a collision-limit estimate on r2SCAN-D4//PBE0-D3(BJ) predicts that the gas-phase reaction MoF5(NHMe) → MoF5 + NHMe (remark: not checked against measurements) has a log10 of an upper bound on the high-pressure rate constant in s⁻¹ (200 °C) of -5.9, a log10 of an upper bound on the high-pressure rate constant in s⁻¹ (300 °C) of -1.4 and a log10 of an upper bound on the high-pressure rate constant in s⁻¹ (400 °C) of 1.7.

DFT (r2SCAN) predicts that an extra Mo atom in amorphous Ti38B25N37 (relaxed from the largest voids, mean over sites) (remark: not checked against measurements; a learned potential made the glass; the glass settled further at some sites) has a solution energy (against bulk Mo) of 0.38 eV.

B3LYP-D4/C-PCM with no outer waters predicts that the monoanion [SiF₃(OH)₂]⁻ in water solution (trigonal bipyramidal, S = 0) has a O-H bond length of the most positive H of 0.968 Å, a zero-point energy of 97.9 kJ/mol and a coordination number of Si of 5.

HSE06 on r2SCAN geometries gives the I1 stacking fault on (0001) in Ge (space group P6₃/mmc) (spacing between periodic images d = 50 Å) a calculated band gap without the fault of 0.397 eV.

DFT (PBEsol) predicts that (Al,Nb)-codoped HfO₂ in the non-polar Pbcn phase, with Al on 3.12% and Nb on 3.12% of cation sites (zero stress, one Hf₃₀AlNbO₆₄ special quasirandom structure (SQS)) (remark: not checked against measurements) has an energy relative to the polar Pca21 phase of 41.1 meV per formula unit.

r2SCAN ΔSCF on r2SCAN+rVV10 geometries gives a surface Ir atom (bonded to 9 Ir, and to Cl of the adsorbate; level with the adsorbate-free surface's top heavy atom; one of 4 alike) beside reacted SiMeCl3 (split into CH3Cl2Si (on Ir) and Cl (on Ir)) on clean Ir(111) surface (adsorption density 0.98 nm⁻²) (remark: its lab check passed, but had no case like this; other products may be lower) a core-level Ir 4f7/2 binding energy (from the Fermi level, calibrated to one measured line) of 60.44 eV, a core-level Ir 4f7/2 binding-energy shift (relative to the substrate's own line) of -0.37 eV, an initial-state part of the Ir 4f7/2 shift (relative to the substrate's own line) of -0.36 eV and a final-state (screening) part of the Ir 4f7/2 shift (relative to the substrate's own line) of -0.01 eV.

PBEsol ΔSCF on r2SCAN+rVV10 geometries predicts that a C atom (in C2H8N, which has no bond to the surface; bonded to 3 H and N; one of 2 alike) of reacted HNMe2 (turned into C2H8N (with H from the slab, with no bond to the surface)) on amorphous SiO2 with 4.1 OH per nm² (coverage 0.69 per nm²) (remark: its lab check passed, but had no case like this; one small patch, and a learned potential made the glass; the surface is metastable, as it has a lower form; other products may be lower) has a core-level C 1s binding energy (from the vacuum level of the adsorbate-free surface, calibrated to one measured line) of 292.13 eV.

DFT-LDA predicts that perovskite (SrTiO₃)_4 containing 1 substitutional Zr at Ti positions ((110)-oriented film under 0% epitaxial strain, P1 symmetry, pseudocubic axes a ≤ b, monodomain at 0 K and fixed strain) (remark: the same calculation in r2SCAN+rVV10 missed its lab check; a very soft mode makes the permittivity uncertain normal to the film; for one orientation of the dopants; the cell is polar, so this may be a frozen ferroelectric's response; omits the quantum motion that keeps real SrTiO3 non-polar) has a lowest principal static permittivity of 64.2, a middle principal static permittivity of 118 and a highest principal static permittivity of 136.

r2SCAN+rVV10 with PBEsol's Born charges and ε∞ gives rutile TiO2 with 1 Hf for Ti in 8 formula units ((001) film at -2% biaxial strain, space group C2/m, the ideal rutile cell's axes a ≤ b, single domain at 0 K and fixed strain) (remark: this method missed its lab check; undoped rutile TiO2 comes out much too soft) a lowest principal static permittivity of 110, a middle principal static permittivity of 191 and a highest principal static permittivity of 327.

DFT (r2SCAN) gives an O atom (bonded to 2 Ga and 1 Zn; 3.66 Å from the defect) at interstitial H (charge -1; as a hydroxyl; nearest metals Ga at 2.4 Å, Ga at 2.5 Å, Zn at 2.8 Å, Ga at 2.9 Å and Ga at 3.1 Å) in glassy InGaZnO₄ (remark: such values missed their lab check; a learned potential made the glass; metals trap two of the electrons, and in HSE06 such forms are almost never as stable as charge +1) a quadrupole coupling C_Q of ¹⁷O of 5.69 MHz and a field-gradient asymmetry η of 0.38.

HSE06//r2SCAN+rVV10 gives the reaction HBr(g) → HBr(surface, split or whole) on HBr/m-HfO₂(1̄11) at a coverage of 0.8 HBr per nm², starting from the clean surface (surface area of 1.31 nm² per cell) (remark: not checked against measurements) a mean reaction energy (from zero up to this coverage) of -1.92 eV.

r2SCAN with semicore states gives a Zn atom (bonded to 4 O at 1.93 to 2.08 Å) in amorphous In-Ga-Zn oxide (In:Ga:Zn = 1:1:2) (defect-free, quenched sample 3) (remark: such values missed their lab check; a learned potential made the glass) a quadrupole coupling C_Q of ⁶⁷Zn of -18.8 MHz.

DFT (r2SCAN) predicts that H at the Σ5 (001) twist grain boundary in fcc Cu (one solute atom per 0.64 nm²) (remark: this method missed its lab check) has a segregation energy from an interstitial site in bulk Cu (negative if bound) (most stable site) of -0.13 eV.

r2SCAN ΔSCF on r2SCAN+rVV10 geometries predicts that a surface Al atom (bonded to 6 Ru and 4 Al, and to Al of the adsorbate; 0.1 Å below the adsorbate-free surface's top heavy atom) beside intact adsorbed AlMe2Cl on bare RuAl(110) surface (adsorption density 1.00 nm⁻²) (remark: its lab check passed, but had no case like this; its calibration, in a metal, may not carry over; at best metastable, as a reacted form is lower) has a core-level Al 2p3/2 binding energy (from the Fermi level, calibrated to one measured line) of 71.73 eV.

PBEsol on HSE06 geometries gives a C-for-O substitution (C_O) in monoclinic ZrO₂ (charge +3, spin 1/2, on the O site with 3 Zr at a mean 2.09 Å, about C1 symmetry, nucleus: Zr with 6 O at 2.06 to 2.21 Å and 1 C at 2.33 Å, 2.33 Å from the atom with the most spin) (remark: the isotropic part lacks core polarization) an axial ⁹¹Zr hyperfine coupling b (A∥ = a + 2b) of -10.9 MHz.

DFT (PBEsol) gives the band of the antisymmetric Mo-O stretch of O bonded to three Mo (the higher in wavenumber of 2 such; 8 modes per cell) on Mo(110), with half a layer of O in threefold hollows (2×1) (in-plane cell area of 1.1 nm²) (remark: such values missed their lab check in r2SCAN+rVV10) a harmonic wavenumber (intensity-weighted mean) of 445 cm-1.

RPBE//rev-vdW-DF2 gives SiHOC(CH3)(CHC(CH3)(O)) adsorbed on Si-terminated MnP-type RhSi(011) (axes b < a < c) (remark: the same calculation in rev-vdW-DF2 missed its lab check) a formation energy (against CH4(g), H2O(g), SiH4(g) and H2(g)) of 4.65 eV.

B2GP-PLYP-D3(BJ)//ωB97X-D3(BJ) gives the gas-phase dissociative ionization e⁻ + SiF3(dmae) → SiF2(dmae)⁺ + F + 2 e⁻ (dmae: 2-dimethylaminoethoxo) (remark: not checked against measurements) a thermochemical threshold energy at 0 K of 11.51 eV.

HSE06 (partly with r2SCAN force constants) + T-matrix and Boltzmann transport predicts that a C-for-B substitution (C_B) in cubic BP (neutral charge state, 1 unpaired electron, defect concentration 1 × 10²⁰ cm⁻³) (remark: the same calculation in r2SCAN missed its lab check; leaves out scattering by the defect's spin or reorientation; from a small supercell, whose images affect the defect strongly) has a mean phonon-defect scattering rate from the mass change alone (1.5 THz) of 5e-05 ns⁻¹, a mean phonon-defect scattering rate from the mass change alone (2 THz) of 0.00016 ns⁻¹, a mean phonon-defect scattering rate from the mass change alone (3 THz) of 0.00086 ns⁻¹, a mean phonon-defect scattering rate from the mass change alone (4 THz) of 0.0029 ns⁻¹, a mean phonon-defect scattering rate from the mass change alone (6 THz) of 0.022 ns⁻¹ and a mean phonon-defect scattering rate from the mass change alone (8 THz) of 0.096 ns⁻¹.

scalar-relativistic r2SCAN gives a two-atom system of uncharged He and Au in free space (lowest state found, positive when the dipole vector (− to +) points toward Au) a dipole moment (1.4 Å apart) of -2.02 D, a dipole moment (1.5 Å apart) of -1.90 D, a dipole moment (1.6 Å apart) of -1.76 D, a dipole moment (1.8 Å apart) of -1.43 D, a dipole moment (2 Å apart) of -1.09 D and a dipole moment (2.2 Å apart) of -0.78 D.

DFT (r2SCAN) predicts that Al₂O₃ (space group R3̄c) (corundum phase, [0001] compression, transverse and shear stresses relaxed) (remark: past the first instability in r2SCAN) has a strain energy (at 24% compressive strain) of 808.2 meV/atom, a strain energy (at 26% compressive strain) of 961.9 meV/atom, a strain energy (at 28% compressive strain) of 1133.3 meV/atom and a strain energy (at 30% compressive strain) of 1324.9 meV/atom.

RPBE//rev-vdW-DF2 gives CH₃CH₂CHC* → CH₃CHCHC* + H* on Ru(0001) an activation barrier from the adsorbed reactant of 0.85 eV.

DFT (r2SCAN) gives an α-In2Se3-type monolayer of In2S3 (at -2% biaxial strain, in a form with sixfold metals and the middle anion moved along a lattice vector, on the polar form's lattice) (remark: not checked against measurements) an energy relative to the polar form of -38.06 meV per 5-atom cell.

CCSD(T)//ωB97X-D3(BJ) predicts that the gas-phase dissociative electron attachment e⁻ + MoCpF → MoF + Cp⁻ (remark: not checked against measurements; some of this molecule's thresholds have a large triples correction) has a thermochemical threshold energy at 0 K of 2.36 eV.